First-principles data

Task: estimate the GGA-PBEsol result for layered hexagonal (held flat) AlN with Ga on 8.33% of the cation sites and Gd on 8.33% of the cation sites (stress-free, one quasi-random Al40Ga4Gd4N48 cell) (remark: not checked against measurements).
Answer: E − Ewz 223.6 meV per formula unit

Task: estimate the r²SCAN result for Sr/Sn co-doped zinc-blende GaN (12.5% Sr and 12.5% Sn, as fractions of cation sites) (no applied stress, one SQS realization with cell contents Ga36Sr6Sn6N48) (remark: not checked against measurements).
Answer: E − Ewz 20.5 meV per formula unit

Q: What does HSE06 on r2SCAN+rVV10 geometries give for zinc blende Zn0.67Mg0.33O with Na on 8.33% of the cation sites and compensating vacancies on 4.17% of the O sites (stress-free, one quasi-random Zn28Mg16Na4O46 cell) (remark: not checked against measurements)?
A: The E − Ewz is 42.9 meV per formula unit.

Q: What does r2SCAN+rVV10 give for layered hexagonal (held flat) Al0.75Sc0.25N with compensating vacancies on 2.08% of the cation sites and compensating vacancies on 2.08% of the N sites (stress-free, one quasi-random Al35Sc12N47 cell) (remark: not checked against measurements)?
A: The E − Ewz is 82.9 meV per formula unit.

Task: estimate the LDA result for Zn/Ge co-doped zinc-blende GaN (12.5% Zn and 12.5% Ge, as fractions of cation sites) (no applied stress, one SQS realization with cell contents Ga36Zn6Ge6N48) (remark: not checked against measurements).
Answer: E − Ewz -23.2 meV per formula unit

Task: estimate the GGA-PBEsol result for Nd-doped layered hexagonal AlN (4.17% of cation sites, layers held flat) (no applied stress, one SQS realization with cell contents Al46Nd2N48) (remark: not checked against measurements).
Answer: E − Ewz 210.7 meV per formula unit

Task: estimate the r²SCAN result for Be/Ti co-doped zinc-blende AlN (25% Be and 25% Ti, as fractions of cation sites) (no applied stress, one SQS realization with cell contents Al24Be12Ti12N48) (remark: not checked against measurements).
Answer: E − Ewz 72.5 meV per formula unit

Task: estimate the r2SCAN+rVV10 result for Na/Ga co-doped zinc-blende ZnO (4.17% Na and 4.17% Ga, as fractions of cation sites) (no applied stress, one SQS realization with cell contents Zn44Na2Ga2O48) (remark: not checked against measurements).
Answer: E − Ewz 27.8 meV per formula unit

Task: estimate the GGA-PBEsol result for Mg-doped layered hexagonal BeO (16.7% of cation sites, layers held flat) (no applied stress, one SQS realization with cell contents Be40Mg8O48) (remark: not checked against measurements).
Answer: E − Ewz 249.0 meV per formula unit

Q: What does GGA-PBEsol give for Mg/Zr co-doped zinc-blende AlN (12.5% Mg and 12.5% Zr, as fractions of cation sites) (no applied stress, one SQS realization with cell contents Al36Mg6Zr6N48) (remark: not checked against measurements)?
A: The E − Ewz is 38.4 meV per formula unit.

Task: estimate the r2SCAN+rVV10 result for planar-constrained hexagonal h-GaN with 4.17% of the cations replaced by Sr and 4.17% by Hf (no applied stress, one SQS realization with cell contents Ga44Sr2Hf2N48) (remark: not checked against measurements).
Answer: E − Ewz 430.0 meV per formula unit

Q: What does r2SCAN+rVV10 give for planar-constrained hexagonal h-ZnO with 4.17% of the cations replaced by Na and 4.17% by In (no applied stress, one SQS realization with cell contents Zn44Na2In2O48) (remark: not checked against measurements)?
A: The E − Ewz is 84.5 meV per formula unit.